First-principles data

| Compound | Symmetry | System | Theory | Remark | Result | lab value |
|---|---|---|---|---|---|---|
| L1₂-ordered AgPd3 | - | - | r²SCAN+D3(BJ)-ATM | - | volume per atom 15 Å3/atom | - |
| NiAs-type MgSe | P63/mmc | +1.5% biaxial strain in the (0001) plane | r²SCAN | - | theoretical minimum direct energy gap 3.054 eV | unstrained MgSe (zinc blende, F-43m): band gap 4.05 eV (300 K) |
| cubic yttrium niobate | F-43m, no. 216 | - | SevenNet-0 (machine-learned potential) | - | lowest zone-center optical phonon frequency (negative if imaginary) -52.13 cm-1 | - |
| cubic NiMn2Cr | Fm-3m, no. 225 | +1.2% biaxial strain in the (001) plane | MEAM (force field) | - | E_strained − E_unstrained 0.734 meV/atom; mean in-plane normal stress in the tension-positive convention 1.024 GPa | - |
| Mg2BiSbO6 | R-3 | - | HSE06+BSE | - | index of refraction at 589 nm (excitons included) 2.212 | - |
| LaNi2SbAs | Cmcm | - | GGA-PBEsol | - | formation enthalpy -0.8 eV/atom | - |
| rhombohedral indium monoselenide | - | +2.4% biaxial strain in the (0001) plane | r²SCAN+D3(BJ) | - | (0001) out-of-plane strain -1.879 % | - |
| AlCu2Mn Heusler alloy | Fm-3m, no. 225 | - | MACE-MPA-0 (machine-learned potential) | - | lowest zone-center optical phonon frequency (negative if imaginary) 132.8 cm-1 | - |
| hexagonal MoMgN2 | P63/mmc, no. 194 | +2% uniaxial strain along [0001], other dimensions held | HSE | - | theoretical minimum direct energy gap 2.466 eV | - |
| monoclinic YLa7Se12 | C2, no. 5 | - | PET-OMAD-S (machine-learned potential) | - | transverse elastic wave velocity in the polycrystal 1.535 km/s; θD from elastic constants 158.9 K | - |
| tetragonal Ga4InAgS4Se4 | P-42m, no. 111 | - | HSE | - | formation enthalpy -0.7 eV/atom | - |
| IrRuGe | P-62m | - | GGA-PBEsol | doubtful: the cell is unstable against strain in DFT | stiffness matrix element C11 174.6 GPa; stiffness matrix element C12 446.9 GPa; stiffness matrix element C13 184.8 GPa; stiffness matrix element C33 342.7 GPa; stiffness matrix element C44 80.65 GPa | - |
| trigonal In2Hf4CO | P-3m1, no. 164 | - | GGA-PBEsol | - | theoretical E_gap 0.0 eV | - |
| Mg2In3GaO8 | R-3m | on the lattice of Cd2In3GaO8 | r²SCAN | - | ⟨dNN⟩ 2.091 Å; mean Mg-site bond distance (CN = 4) 2.109 Å | - |
| trigonal AlGa4BSb6 | P3m1, no. 156 | - | GGA-PBEsol | - | bulk modulus K 57 GPa | - |
| orthorhombic InCr2B2 | Cmmm, no. 65 | - | GGA-PBEsol | - | bulk modulus K 197 GPa | - |